Computed values

With r2SCAN+U, we obtain for nickelblödite (Na<sub>2</sub>Ni(SO<sub>4</sub>)<sub>2</sub>·4H<sub>2</sub>O) a 11 component of the elastic stiffness tensor in Voigt notation of 64.6 GPa, a 12 component of the elastic stiffness tensor in Voigt notation of 28.6 GPa, a 13 component of the elastic stiffness tensor in Voigt notation of 29.8 GPa, a 22 component of the elastic stiffness tensor in Voigt notation of 60.9 GPa, a 23 component of the elastic stiffness tensor in Voigt notation of 20.9 GPa and a 33 component of the elastic stiffness tensor in Voigt notation of 78.3 GPa.
With DFT (r2SCAN), we obtain for Al1 Pt4 Y1 in Cmmm, no. 65 a principal component of the electric field gradient at the yttrium site of 11.3 ×10²¹ V/m², an Y quadrupolar asymmetry parameter η<sub>Q</sub> of 0.28, a principal component of the electric field gradient at the aluminum site of 2.89 ×10²¹ V/m², an Al quadrupolar asymmetry parameter η<sub>Q</sub> of 0.87, an absolute value of eQV_zz/h at the aluminum nucleus of 10.2 MHz and a highest nuclear quadrupole resonance frequency of aluminum of 2.77 MHz.
With hybrid DFT (HSE06), we obtain for Ac2 Na1 O6 Pt1 in P2<sub>1</sub>/c, no. 14 a calculated band gap of 1.0 eV.
Calculations on Cu1 Pd1 Sn1 in I4mm, no. 107 with DFT (r2SCAN) yield a principal component of the electric field gradient at the palladium site of -4.13 ×10²¹ V/m², a Pd quadrupolar asymmetry parameter η<sub>Q</sub> of 0.00, an absolute value of eQV_zz/h at the palladium nucleus of 65.9 MHz, a highest nuclear quadrupole resonance frequency of palladium of 19.8 MHz, a principal component of the electric field gradient at the copper site of -0.88 ×10²¹ V/m² and a Cu quadrupolar asymmetry parameter η<sub>Q</sub> of 0.00.
With DFT (r2SCAN), we obtain for Mg1 Ru3 Sc4 in P4/mmm, no. 123 a Sc-3d N(E<sub>F</sub>) per eV per Sc atom of 0.60 and a Ru-4d N(E<sub>F</sub>) per eV per Ru atom of 0.37.
Calculations on Ag1 K1 Se2 Te1 Zr1 in P2<sub>1</sub>/m, no. 11 with r2SCAN+rVV10 yield an imaginary part of the interband dielectric function at 0.5 eV of 0.67, an imaginary part of the interband dielectric function at 0.75 eV of 0.38, an imaginary part of the interband dielectric function at 1 eV of 0.50, an imaginary part of the interband dielectric function at 1.25 eV of 1.0, an imaginary part of the interband dielectric function at 1.5 eV of 2.2 and an imaginary part of the interband dielectric function at 2 eV of 3.8.
With DFT (r2SCAN), we obtain for Al1 Cr5 Nb6 in Immm, no. 71 a ΔE<sub>f</sub> of 0.1 eV/atom.
With DFT (r2SCAN), we obtain for Al1 Sc3 Zn8 in R3m, no. 160 a Sc 3d PDOS per atom integrated over occupied states of 2.2, a band center ε_3d − E<sub>F</sub> of occupied Sc states of -1.68 eV, a Zn 3d PDOS per atom integrated over occupied states of 10, a band center ε_3d − E<sub>F</sub> of occupied Zn states of -7.74 eV, an Al 3p PDOS per atom integrated over occupied states of 3.1 and a band center ε_3p − E<sub>F</sub> of occupied Al states of -3.51 eV.